Calculated properties

orthorhombic YCu₃Ga₂ (#65), Ag-on-Cu substitution (8-fold site), 1 out of 18 by r2SCAN meta-GGA -> length of lattice vector a 5.186 angstrom, unit-cell edge length b 8.820 angstrom, c lattice constant 4.106 angstrom, average of the 8 shortest interatomic distances from the doping site 2.615 angstrom, atomic volume change ΔΩ/Ω_0 1.276 %
orthorhombic Cu₂ZnSiS₄, Ni-on-Zn substitution, 1 out of 4 by HSE06 hybrid DFT -> length of lattice vector a 7.325 angstrom, unit-cell edge length b 6.454 angstrom, c lattice constant 6.176 angstrom, average of the 4 shortest interatomic distances from the doping site 2.329 angstrom, atomic volume change ΔΩ/Ω_0 -0.419 %
tetragonal Ba₂TiMoO₆ (#139) by r2SCAN meta-GGA -> length of lattice vector a 5.681 angstrom, c lattice constant 8.035 angstrom
triclinic Zn₇S₆Te (#1) by r2SCAN meta-GGA -> length of lattice vector a 3.891 angstrom, unit-cell edge length b 8.655 angstrom, c lattice constant 9.509 angstrom
ilmenite-type ZnSnO₃ (#148), Na-on-Zn substitution, 1 out of 8 by r2SCAN meta-GGA -> length of lattice vector a 5.316 angstrom, c lattice constant 14.11 angstrom, average of the 6 shortest interatomic distances from the doping site 2.277 angstrom, atomic volume change ΔΩ/Ω_0 0.979 %
cubic Co₃Si (#225), Ge-on-Si substitution, 1 out of 8 by DFT (PBEsol) -> length of lattice vector a 5.520 angstrom, average of the 8 shortest interatomic distances from the doping site 2.425 angstrom, atomic volume change ΔΩ/Ω_0 0.686 %
monoclinic MoAl₄ (#8) by r2SCAN meta-GGA -> length of lattice vector a 5.236 angstrom, unit-cell edge length b 17.69 angstrom, c lattice constant 5.191 angstrom, crystallographic density D_x 4.285 g/cm^3, average nearest-neighbour interatomic distance 2.606 angstrom, conventional unit cell angle β 99.67 degrees [observed: density = 4.287 g/cm³ (X-ray)]
rhombohedral Zr₂S₃ (#148) by r2SCAN meta-GGA -> length of lattice vector a 6.270 angstrom, c lattice constant 18.59 angstrom
tetragonal Cs₂La₂Bi₂Se (#139) by r2SCAN meta-GGA -> length of lattice vector a 5.756 angstrom, c lattice constant 19.58 angstrom, crystallographic density D_x 5.328 g/cm^3, average nearest-neighbour interatomic distance 3.285 angstrom, Se–neighbour distance averaged over the 4 closest atoms 2.878 angstrom
cubic ordered Zr₀.₇₅Ti₀.₂₅O₂ (#215), N-on-O substitution (4-fold site), 12.5% N-doped by r2SCAN meta-GGA -> length of lattice vector a 5.099 angstrom, average distance from the dopant atom to the nearest neighboring atom 1.892 angstrom, atomic volume change ΔΩ/Ω_0 1.251 %
La2PdNi3As4 (P-4m2) by r2SCAN meta-GGA -> length of lattice vector a 4.310 angstrom, c lattice constant 9.512 angstrom
rhombohedral ordered Zr₀.₅Ti₀.₅NiGe (#160), La-on-Zr substitution, 1 out of 4 by r2SCAN meta-GGA -> length of lattice vector a 4.088 angstrom, c lattice constant 20.35 angstrom, average of the 4 shortest interatomic distances from the doping site 2.644 angstrom, atomic volume change ΔΩ/Ω_0 3.683 %